{"compound": "indium phosphide", "space_group": "F4̄3m, #216", "system": "Ga_P substitutional defect at a 30° Shockley partial with In core, Burgers vector 1/6⟨112⟩, line along ⟨110⟩, glide plane (111), core structure: glide set, with its core atoms paired along the line, one defect per 16.7 Å of line", "method": "HSE06 on r²SCAN geometries", "remark": "the same calculation in r2SCAN missed its lab check in Si", "binding energy to the dislocation, positive if they attract, Fermi level 65% of the way up the gap, charge 0 at the core and -1 in the bulk [eV]": 1.32, "binding energy to the dislocation in charge state 0 (positive = attractive) [eV]": 1.42}
{"compound": "silicon", "space_group": "Fd3̄m, #227", "system": "Pd interstitial at the 90° Shockley partial dislocation, Burgers vector 1/6⟨112⟩, line along ⟨110⟩, glide plane (111), core structure: glide set, with the single-period reconstruction, one defect per 15.4 Å of line", "method": "r²SCAN", "remark": "this method missed its lab check; the clean core has a lower form, which was corrected for", "binding energy to the dislocation in charge state 0 (positive = attractive) [eV]": 0.85}
{"compound": "germanium", "space_group": "Fd3̄m, #227", "system": "substitutional Al on the Ge site at the 90° Shockley partial dislocation, Burgers vector 1/6⟨112⟩, line along ⟨110⟩, glide plane (111), core structure: glide set, with the single-period reconstruction, one defect per 16.1 Å of line", "method": "r²SCAN", "remark": "this method missed its lab check in Si", "segregation energy to the dislocation with EF at VBM + 0.02 eV, sign chosen so that positive means attraction [eV]": 0.30, "segregation energy to the dislocation with EF at VBM + 0.25 eV, sign chosen so that positive means attraction [eV]": 0.30}
{"compound": "gallium nitride", "space_group": "P6₃mc, #186", "system": "nickel interstitial at an a-type edge dislocation threading along [0001], Burgers vector 1/3⟨11-20⟩, line along [0001], glide plane (1-100), core structure: 5/7 ring, one defect per 10.4 Å of line", "method": "HSE06 on r²SCAN geometries", "remark": "the same calculation in r2SCAN missed its lab check in Si; relaxed with another moment than in these methods", "binding energy to the dislocation, positive if they attract, Fermi level 51% of the way up the gap, charge 0 at the core and +1 in the bulk [eV]": 3.85}
{"compound": "tantalum", "space_group": "Im3̄m, #229", "system": "Ag substituting for Ta at a ⟨100⟩ edge dislocation, Burgers vector b = ⟨100⟩, ξ = ⟨011⟩, glide on (011), linear defect density of 1 per 9.3 Å", "method": "RPBE on PBEsol geometries", "remark": "the same calculation in r2SCAN missed its lab check", "dislocation binding energy Eb (Eb > 0 means attraction) [eV]": 0.58}
{"compound": "GaAs", "space_group": "F-43m", "system": "As vacancy at the As core of the Lomer edge dislocation, Burgers vector 1/2⟨110⟩, line along ⟨110⟩, glide plane (001), core structure: 5/7 ring, one defect per 16.0 Å of line", "method": "r²SCAN", "remark": "this method missed its lab check in Si; includes the potential of a charged line, which depends on the cell; the crystal between the cell's cores is strongly sheared", "segregation energy to the dislocation with EF at VBM + 0.24 eV, sign chosen so that positive means attraction [eV]": 1.35, "segregation energy to the dislocation with EF at VBM + 0.37 eV, sign chosen so that positive means attraction [eV]": 1.52}
{"compound": "silicon carbide", "space_group": "F4̄3m, #216", "system": "Mg_Si at the Si core of the Lomer edge dislocation, Burgers vector 1/2⟨110⟩, line along ⟨110⟩, glide plane (001), core structure: 5/7 ring, one defect per 12.3 Å of line", "method": "r²SCAN", "remark": "this method missed its lab check in Si; the crystal between the cell's cores is strongly sheared", "binding energy to the dislocation in charge state -1 (positive = attractive) [eV]": 1.89, "binding energy to the dislocation in charge state 0 (positive = attractive) [eV]": 1.97, "binding energy to the dislocation in charge state -2 (positive = attractive) [eV]": 1.67}
{"compound": "zinc oxide", "space_group": "P6₃mc, #186", "system": "substitutional Hg on the Zn site at a perfect basal ⟨a⟩ screw dislocation, Burgers vector 1/3⟨11-20⟩, line along ⟨11-20⟩, core structure: shuffle set, in the middle of a six-membered ring, one defect per 12.9 Å of line", "method": "r²SCAN", "remark": "this method missed its lab check in Si", "binding energy to the dislocation in charge state 0 (positive = attractive) [eV]": 0.67}
{"compound": "aluminum arsenide", "space_group": "F4̄3m, #216", "system": "As substituting for Al at the Al core of a 90° Shockley partial, Burgers vector 1/6⟨112⟩, line along ⟨110⟩, glide plane (111), core structure: glide set, with the double-period reconstruction, one defect per 16.1 Å of line", "method": "r²SCAN", "remark": "this method missed its lab check in Si; includes the potential of a charged line, which depends on the cell", "binding energy to the dislocation (positive = attractive) for a mid-gap Fermi level, charge state +2 at the core and +1 in the bulk [eV]": 2.01, "binding energy to the dislocation in charge state +2 (positive = attractive) [eV]": 2.53, "binding energy to the dislocation in charge state +1 (positive = attractive) [eV]": 1.96}
{"compound": "gallium antimonide", "space_group": "F4̄3m, #216", "system": "O substituting for Sb at the Sb core of a 30° Shockley partial, Burgers vector 1/6⟨112⟩, line along ⟨110⟩, glide plane (111), core structure: glide set, with its core atoms paired along the line, one defect per 17.3 Å of line", "method": "dielectric-dependent r²SCAN hybrid on r²SCAN geometries", "remark": "the same calculation in r2SCAN missed its lab check in Si; includes the potential of a charged line, which depends on the cell; an electronic state is unsure", "binding energy to the dislocation in charge state -1 (positive = attractive) [eV]": 1.50}
{"compound": "tungsten", "space_group": "Im3̄m, #229", "system": "Ti substituting for W at a ⟨100⟩ edge dislocation, Burgers vector b = ⟨100⟩, ξ = ⟨011⟩, glide on (011), linear defect density of 1 per 8.9 Å", "method": "r²SCAN on PBEsol geometries", "remark": "this method missed its lab check", "dislocation binding energy Eb (Eb > 0 means attraction) [eV]": 0.28}
{"compound": "boron phosphide", "space_group": "F4̄3m, #216", "system": "P substituting for B at the B core of a 30° Shockley partial, Burgers vector 1/6⟨112⟩, line along ⟨110⟩, glide plane (111), core structure: glide set, with its core atoms paired along the line, one defect per 12.8 Å of line", "method": "HSE06 on r²SCAN geometries", "remark": "the same calculation in r2SCAN missed its lab check in Si; includes the potential of a charged line, which depends on the cell", "binding energy to the dislocation in charge state +2 (positive = attractive) [eV]": 1.85, "binding energy to the dislocation in charge state +1 (positive = attractive) [eV]": 1.82}